LiAg2(0001) slab (space group P-3m1, No. 164), film thickness 13.7 Å / optB88-vdW / E_surf 0.8 J m⁻²
Cu3Al2 (space group C2/m), (001) surface, 12.7 Å film / MACE-MPA-0 (machine-learned potential) / E_surf 1.4 J m⁻²
BaSrZr2O6(1 0 0) slab (space group I-42m, No. 121), film thickness 5.9 Å / rigid-ion Morse (force field) / E_surf 1.8 J m⁻²
MgAlB4(1 0 0) slab (space group Immm, No. 71), film thickness 4.6 Å / LDA (remark: doubtful: it includes the strain energy of another functional's geometry) / E_surf 2.9 J m⁻²
CsRbGa2S4 (space group C2), (100) surface, 14.1 Å film / SevenNet-0+D3(BJ) (machine-learned potential) / E_surf 0.3 J m⁻²
CoWP (space group Pnma), (010) surface, 5.6 Å film / PET-OMat-S (machine-learned potential) / E_surf 2.3 J m⁻²
tungsten (W), (1 1 0)-oriented surface, film thickness 8.9 Å / SCAN (remark: doubtful: it includes the strain energy of another functional's geometry) / E_surf 3.5 J m⁻²; vs lab value: W (bcc, Im-3m): mean surface energy 2.8 J/m²
rutile CrO2 (space group P42/mnm), (100) surface, 8.8 Å film / PBEsol / E_surf 1.1 J m⁻²
HfZrNiP (space group P21/m), (010) surface, 7.2 Å film / PBE / E_surf 2.0 J m⁻²
wurtzite cadmium selenide(11-20) slab, film thickness 8.6 Å / PBEsol / E_surf 0.3 J m⁻²
Fe5PtNi4(1 1 0) slab (space group P4/mmm, No. 123), film thickness 5.4 Å / PET-OMat-S (machine-learned potential) / E_surf 2.3 J m⁻²
HZO (HfZrO4) (space group Cmmm, No. 65), (0 1 0)-oriented surface, film thickness 6.9 Å / PBEsol / E_surf 0.9 J m⁻²
TiWGe2Si2(1 1 0) slab (space group F222, No. 22), film thickness 8.2 Å / PBEsol / E_surf 2.1 J m⁻²
Cu2InAl3(1 1 0) slab (space group Fmm2, No. 42), film thickness 8.6 Å / PBE (remark: doubtful: it includes the strain energy of another functional's geometry) / E_surf 1.0 J m⁻²
Pb4TeSSe2(1 1 0) slab (space group P4mm, No. 99), film thickness 6.1 Å / r2SCAN (remark: doubtful: it includes the strain energy of another functional's geometry) / E_surf 0.1 J m⁻²
LiCl (space group P63mc), (11-20) surface, 11.8 Å film / vdW-DF-cx / E_surf 0.4 J m⁻²